Stillinger-Weber (force field) predicts that Hg3Zn2S5 (space group Imm2) has a K0 of 73 GPa.
GGA-PBEsol predicts that CsRbK2ZnP2 (space group R3m, rhombohedral) has a K0 of 17 GPa.